DFT results

| compound | space group | functional | remark | result |
|---|---|---|---|---|
| Nb₅W₂ | I4/mmm | r2SCAN | - | stiffness coefficient c11 320 GPa; stiffness coefficient c12 160 GPa; stiffness coefficient c13 152 GPa; stiffness coefficient c33 298 GPa; stiffness coefficient c44 33.0 GPa; stiffness coefficient c66 44.6 GPa |
| Ti₂RhPt | P4/mmm | r2SCAN | - | stiffness coefficient c11 277 GPa; stiffness coefficient c12 182 GPa; stiffness coefficient c13 154 GPa; stiffness coefficient c33 337 GPa; stiffness coefficient c44 88.8 GPa; stiffness coefficient c66 129 GPa |
| TiTaSe₄ | P2/m | r2SCAN+rVV10 | - | stiffness coefficient c46 4.9 GPa |
| barylite-2O BaBe₂Si₂O₇ | - | r2SCAN | - | stiffness coefficient c44 53.9 GPa; stiffness coefficient c55 69.1 GPa; stiffness coefficient c66 67.8 GPa |
| TaVMo₆ | Cmmm | r2SCAN | - | stiffness coefficient c44 154 GPa; stiffness coefficient c55 90.0 GPa; stiffness coefficient c66 91.9 GPa |
| Ca₂Au₄Zn₅ | Fmmm | r2SCAN | - | stiffness coefficient c44 23.9 GPa; stiffness coefficient c55 36.4 GPa; stiffness coefficient c66 31.2 GPa |
| TlCuThSe3 | Cmcm | r2SCAN+rVV10 | - | stiffness coefficient c44 3.6 GPa; stiffness coefficient c55 25.4 GPa; stiffness coefficient c66 23.3 GPa |
| GdCuOSe | P4/nmm | r2SCAN | - | stiffness coefficient c11 185 GPa; stiffness coefficient c12 51.9 GPa; stiffness coefficient c13 59.0 GPa; stiffness coefficient c33 112 GPa; stiffness coefficient c44 27.6 GPa; stiffness coefficient c66 47.2 GPa |
| Sb₃AsSe₆ | P2₁/m | r2SCAN+rVV10 | elastically unstable | stiffness coefficient c46 5.3 GPa |
| SrSc4Pt5 | P4/mmm | r2SCAN | - | stiffness coefficient c11 166 GPa; stiffness coefficient c12 96.9 GPa; stiffness coefficient c13 87.8 GPa; stiffness coefficient c33 210 GPa; stiffness coefficient c44 41.3 GPa; stiffness coefficient c66 52.8 GPa |
| La₂AgAl₆Si₄ | R-3m | r2SCAN | - | stiffness coefficient c11 148 GPa; stiffness coefficient c12 45.9 GPa; stiffness coefficient c13 50.2 GPa; stiffness coefficient c33 147 GPa; stiffness coefficient c44 45.7 GPa; stiffness coefficient c14 14.4 GPa |
| monoclinic iron orthoniobate | P2/c | r2SCAN+U | - | stiffness coefficient c11 301 GPa; stiffness coefficient c12 162 GPa; stiffness coefficient c13 166 GPa; stiffness coefficient c22 287 GPa; stiffness coefficient c23 126 GPa; stiffness coefficient c33 337 GPa |
| C40H26Br2 | C2 | r2SCAN+rVV10 | - | stiffness coefficient c46 1.4 GPa |
| pyrochlore gadolinium pyrogermanate | - | r2SCAN | - | stiffness coefficient c11 368 GPa; stiffness coefficient c12 132 GPa; stiffness coefficient c44 115 GPa |
| Cr₃PtB₃ | Cmcm | r2SCAN | - | stiffness coefficient c44 155 GPa; stiffness coefficient c55 190 GPa; stiffness coefficient c66 164 GPa |
| Ag₂ZnGa₆ | C2/m | r2SCAN | elastically unstable | stiffness coefficient c46 16.5 GPa |
| Cd₂ZnS₃ | Imm2 | r2SCAN | - | stiffness coefficient c11 98.2 GPa; stiffness coefficient c12 37.0 GPa; stiffness coefficient c13 56.2 GPa; stiffness coefficient c22 104 GPa; stiffness coefficient c23 58.9 GPa; stiffness coefficient c33 84.2 GPa |
| Lu₃Y₅O₁₂ | P1 | r2SCAN | - | stiffness coefficient c44 71.7 GPa; stiffness coefficient c55 64.6 GPa; stiffness coefficient c66 64.5 GPa; stiffness coefficient c14 0.4 GPa; stiffness coefficient c15 0.4 GPa; stiffness coefficient c16 -0.4 GPa |
| YAuGeTe₃ | P2₁/m | r2SCAN+rVV10 | elastically unstable | stiffness coefficient c44 24.1 GPa; stiffness coefficient c55 15.3 GPa; stiffness coefficient c66 -9.8 GPa; stiffness coefficient c15 0.1 GPa; stiffness coefficient c25 -4.7 GPa; stiffness coefficient c35 1.7 GPa |
| La₄Cu₃MoO₁₂ | P2₁/m | r2SCAN | - | stiffness coefficient c44 50.7 GPa; stiffness coefficient c55 45.3 GPa; stiffness coefficient c66 48.0 GPa; stiffness coefficient c15 -0.7 GPa; stiffness coefficient c25 0.0 GPa; stiffness coefficient c35 -0.2 GPa |
| BiB3O6 | Pca21 | r2SCAN | - | stiffness coefficient c44 106 GPa; stiffness coefficient c55 117 GPa; stiffness coefficient c66 90.4 GPa |
| Y₃Ag₅Al₆ | Immm | r2SCAN | - | stiffness coefficient c44 52.9 GPa; stiffness coefficient c55 43.1 GPa; stiffness coefficient c66 61.3 GPa |
| β-SrGe(PO₄)₂ | - | r2SCAN | - | stiffness coefficient c11 141 GPa; stiffness coefficient c12 71.1 GPa; stiffness coefficient c13 28.5 GPa; stiffness coefficient c22 287 GPa; stiffness coefficient c23 57.5 GPa; stiffness coefficient c33 142 GPa |
| C₁₃H₁₅NO₃ | P-1 | r2SCAN+rVV10 | - | stiffness coefficient c11 22.8 GPa; stiffness coefficient c12 10.7 GPa; stiffness coefficient c13 13.8 GPa; stiffness coefficient c22 22.6 GPa; stiffness coefficient c23 9.8 GPa; stiffness coefficient c33 18.1 GPa |